DFT results

formula & method & result \\
\hline
H–Si–S–Si(NH)–OCH$_3$ surface dimer (ε = −1%) & PBE & strain and steric energy 1.18 eV per dimer; ionization potential (IP) 4.07 eV \\
H3C–Si–NH–Si–H dimers at +2% strain & PBE & strain and steric energy 0.23 eV per dimer; ionization potential (IP) 3.53 eV \\
Si–Si dimer bearing H$_2$N– on the left atom and –OCH$_3$ on the right & PBE & strain and steric energy 0.16 eV per dimer; ionization potential (IP) 3.76 eV \\
bridged dimer structure H$_2$N–Si(O)–O–Si(NH)–OH & PBE & strain and steric energy 1.00 eV per dimer; ionization potential (IP) 4.73 eV \\
H–Si(NH)–O–Si(O)–OCH$_3$ surface dimer & PBE & strain and steric energy 1.50 eV per dimer; ionization potential (IP) 4.00 eV \\
surface of H$_3$CO–Si–O–Si(O)–Br dimers (strain ε = +1%) & PBE & strain and steric energy 0.56 eV per dimer \\
O-bridged dimer structure H$_2$N–Si(O)–O–Si–CH$_3$ & PBE & strain and steric energy 0.64 eV per dimer; ionization potential (IP) 3.87 eV \\
NC–Si(O)–O–Si–F surface dimer under +1.5% strain & PBE & strain and steric energy 0.80 eV per dimer \\
−1%-strained, O-bridged dimer structure NC–Si–O–Si–CN & PBE & strain and steric energy 1.08 eV per dimer; ionization potential (IP) 8.27 eV \\
+1%-strained surface with H$_2$N–Si(NH)–Si–NH$_2$ dimers & PBE & strain and steric energy 0.99 eV per dimer; ionization potential (IP) 3.28 eV \\
H–Si(O)–CH$_2$–Si–OCH$_3$ dimers under +0.5% strain & PBE & strain and steric energy 1.21 eV per dimer; ionization potential (IP) 3.84 eV \\
silicon dimer in the Cl–Si–CH$_2$–Si–Cl configuration & PBE & strain and steric energy 1.10 eV per dimer; ionization potential (IP) 5.47 eV \\
HS–Si–S–Si–OH dimers & PBE & strain and steric energy 0.49 eV per dimer; ionization potential (IP) 5.16 eV \\
surface with F–Si–CH$_2$–Si(NH)–F dimers at a strain of −1% & PBE & strain and steric energy 1.16 eV per dimer; ionization potential (IP) 5.17 eV \\
BrSi–Si(OH) dimer structure & PBE & strain and steric energy 0.02 eV per dimer; ionization potential (IP) 4.97 eV \\
Cl–Si–O–Si(NH)(NH)–Br dimers at +2% strain & PBE & strain and steric energy 1.73 eV per dimer; ionization potential (IP) 5.21 eV \\
H–Si–S–Si(NH)–H surface dimer (strain ε = +1%) & PBE & strain and steric energy 1.13 eV per dimer; ionization potential (IP) 5.04 eV \\
HO–Si(O)–NH–Si(O)–CH3 dimers at +0.5% strain & PBE & strain and steric energy 1.37 eV per dimer; ionization potential (IP) 4.46 eV \\
NC–Si–O–Si–OH dimers at +0.5% strain & PBE & strain and steric energy 0.03 eV per dimer; ionization potential (IP) 6.51 eV \\
H–Si(CH$_2$)–CH$_2$–Si–OH dimers under −1% strain & PBE & strain and steric energy 1.85 eV per dimer; ionization potential (IP) 4.70 eV \\
Cl–Si(O)–CH$_2$–Si–F dimer under +1% strain & PBE & strain and steric energy 1.06 eV per dimer; ionization potential (IP) 5.19 eV \\
Cl–Si–Si–Cl surface dimer under +1% strain & PBE & strain and steric energy 0.12 eV per dimer \\
+1%-strained surface with H$_2$N–Si(NH)–Si–SH dimers & PBE & strain and steric energy 0.82 eV per dimer; ionization potential (IP) 3.78 eV \\
Si–Si(O) dimer capped with H on the left and OCH$_3$ on the right at a strain of −0.5% & PBE & strain and steric energy 0.88 eV per dimer; ionization potential (IP) 4.29 eV \\
F–Si–Si(O)(O)–H dimer under −0.5% strain & PBE & strain and steric energy 1.07 eV per dimer; ionization potential (IP) 5.23 eV \\
O-bridged dimer structure H$_3$CO–Si(NH)–O–Si–NH$_2$ & PBE & strain and steric energy 0.63 eV per dimer; ionization potential (IP) 3.66 eV \\
H–Si–S–Si–Br dimers at +2% strain & PBE & strain and steric energy 0.26 eV per dimer; ionization potential (IP) 5.41 eV \\
H3CO–Si(NH)(O)–S–Si–NH2 dimers at +1.5% strain & PBE & strain and steric energy 1.15 eV per dimer; ionization potential (IP) 3.90 eV \\
H$_3$C–Si(O)–Si–Cl surface dimer at +1.5% strain & PBE & strain and steric energy 0.95 eV per dimer \\
Si–CH$_2$–Si dimer with H$_3$CO on the left Si atom and H on the right & PBE & strain and steric energy 0.26 eV per dimer; ionization potential (IP) 3.62 eV \\
F–Si(O)(O)–CH2–Si–CH3 dimers at +1% strain & PBE & strain and steric energy 0.99 eV per dimer \\
H–Si–S–Si–OCH3 dimers & PBE & strain and steric energy 0.17 eV per dimer \\